| Crystal | Symmetry | Case | Functional | Remark | Formation energy [eV/atom] |
|---|---|---|---|---|---|
| Fe5CoPdPt3 | Pmm2 | - | PET-OMat-S (machine-learned potential) | - | -0.14 |
| In₄AlGa₇P₆As₆ | P1 | - | r2SCAN meta-GGA | - | -0.41 |
| Mn₂FeAl₃ | P4/mmm | - | r2SCAN meta-GGA | doubtful: it includes the strain energy of another functional's geometry | -0.23 |
| Sc₆CuAuAl₄ | I4/mmm | - | r2SCAN meta-GGA | - | -0.52 |
| Cu₂SiS₃ | Imm2 | - | DFT-LDA | doubtful: it includes the strain energy of another functional's geometry | -0.54 |
| Ta₃NbIr₅ | Imm2 | - | r²SCAN+SOC | doubtful: it includes the strain energy of another functional's geometry | -0.62 |
| Ta₃W₁₃ | Amm2 | - | SCAN | doubtful: it includes the strain energy of another functional's geometry | -0.05 |
| Fe3As | Pm-3m | - | r²SCAN+rVV10 | doubtful | -0.07 |
| ordered Sr₂Si₀.₂₅Ge₀.₇₅O₄ | P1 | - | r2SCAN meta-GGA | - | -2.91 |
| Mg₈Au₃Bi₂ | Cmmm | - | DFT (PBEsol) | - | -0.38 |
| Mg₂Zn₄Se₄TeS | Cm | - | MACE-MPA-0 (machine-learned potential) | - | -0.85 |
| Ti₁₀B₃C₃Si₄ | P2/m | - | PET-MAD-S 1.6 (machine-learned potential) | - | -0.72 |
| ordered Ta₁.₇₅Nb₁.₂₅Cr | P-43m | - | AM05 | doubtful: it includes the strain energy of another functional's geometry | 0.07 |
| SrMg5O6 | C2/m | - | r2SCAN meta-GGA | - | -2.87 |
| CaPt₂Ga₂ | P4/nmm | - | vdW-DF3-opt2 | doubtful: it includes the strain energy of another functional's geometry | -0.86 |
| ordered KSbS₀.₅Se₁.₅ | P1 | - | PET-OMat-S (machine-learned potential) | - | -0.72 |
| Sc₂CoSiGe | C2/m | - | HSE06 hybrid DFT | - | -0.79 |
| ZrCu₂In | Fm-3m | - | HSE06 hybrid DFT | doubtful: it includes the strain energy of another functional's geometry | -0.30 |
| TaMo₃Se₈ | Pm | freestanding sheet, 1 layer | HSE06 hybrid DFT | doubtful: it includes the strain energy of another functional's geometry | -0.78 |
| SrBaCdPbTe₄ | P-1 | - | DFT (PBEsol) | - | -0.95 |
| X1-Lu₂SiO₅ | - | - | SevenNet-0 (machine-learned potential) | - | -3.44 |
| KNaPdAs₂ | Cmcm | - | MACE-MPA-0 (machine-learned potential) | - | -0.51 |
| MgTi₂Sn | P4/mmm | - | PET-MAD-S 1.6 (machine-learned potential) | - | -0.19 |
| ZnHfO₃ | Pnma | - | LAK | doubtful: it includes the strain energy of another functional's geometry | -2.98 |